Simulation summary

According to r²SCAN+rVV10, a surface Cu atom (bonded to 9 Cu, and to F of the adsorbate; 0.1 Å above the adsorbate-free surface's top heavy atom) beside intact adsorbed AlMe2F on Cu(111) (clean surface) (adsorbed at an areal density of 1.14/nm²) has a smallest bonded Cu–Cu distance of 2.53 Å, a longest Cu-Cu bond distance of 2.55 Å and a copper–fluorine bond distance to the adsorbate of 2.17 Å.